Computed values

Formula & Space group & Theory & Result \\
\hline
AuInS2 & P2_1, No. 4 & r2SCAN+rVV10 & me* 0.52 m₀ \\
RbNa2LiI4 & Cmcm & r2SCAN+rVV10 & E_hull 13 meV/atom; energy of cohesion 2.81 eV atom⁻¹; calculated density 3.75 g/cm³; DFT+SOC formation energy -1.482 eV atom⁻¹ \\
RbFeCoAs2 & I-4m2 & r²SCAN & enthalpy of formation -0.4 eV atom⁻¹ \\
PtZnSb & F-43m, No. 216 & r²SCAN & free-carrier plasma energy without interband screening 6.67 eV; energy of the lowest plasmon mode 14.83 eV; LSPR quality factor −ε′/ε″ (λ = 633 nm) 0.20; percentage of solar radiation absorbed by an opaque slab 39 %; T_vis of a 10 nm film 39 %; ⟨ε2^inter⟩ (800–2500 nm) 13 \\
Y2ReO5 & I4/m, No. 87 & r²SCAN & shortest Re–O bond length 1.91 angstrom; shortest Y–O bond length 2.27 angstrom \\
Pt6InAs & P4/mmm, No. 123 & r²SCAN & reflectance at 450 nm 61 %; reflectance at 550 nm 59 %; reflectance at 633 nm 60 %; reflectance at 650 nm 61 % \\
La2ZrAu3Al4 & P-4m2, No. 115 & r²SCAN & interband contribution to ε2 at 0.5 eV 44; interband contribution to ε2 at 0.75 eV 35; interband contribution to ε2 at 1 eV 43; interband contribution to ε2 at 1.25 eV 36; interband contribution to ε2 at 1.5 eV 28; interband contribution to ε2 at 2 eV 16 \\
CsBiIn2Br6 & R3, No. 146 & r2SCAN+rVV10 shifted to the HSE06 gap & refractive index for 589 nm light polarised normal to the c axis 2.45; refractive index nc at 589 nm 2.50 \\